Computed values

Calculations on barium niobium silver oxide (BaNb6AgO9) (space group I212121, #24) (large pair separation) with r²SCAN yield an electronic density of states near the Fermi level (within about 0.4 eV) of 0.327 states/eV per atom and a pairwise interaction energy ΔE_int (positive = repulsive) of 0.067 eV.

With rev-vdW-DF2, we obtain for the neutral Ag vacancy (site 1 of 2) in Mg-La-Ag compound Mg5LaAg4 (space group P4/mmm, #123) (40-atom simulation cell) an electronic density of states near the Fermi level (within about 0.4 eV) of 0.448 states/eV per atom.

With HSE06, we obtain for a P-for-As substitution in Sn2AsTe (space group R3m, #160) (1 out of 7) an electronic density of states near the Fermi level (within about 0.4 eV) of 0.387 states/eV per atom.

With SCAN+rVV10, we obtain for a Fe-for-Co substitution in L21 MnCo2Ge (1 out of 16) an electronic density of states near the Fermi level (within about 0.4 eV) of 0.382 states/eV per atom, an electron spin polarization in an energy window around EF of 71.18 %, a total magnetic moment per cell of 39.1 μB and a maximum site-projected spin moment of 3.192 μB.